When rhombohedral In2Ga2AsP3 (R3m) is calculated with SOGGA, the cell volume per atom is 23.3 Å3/atom.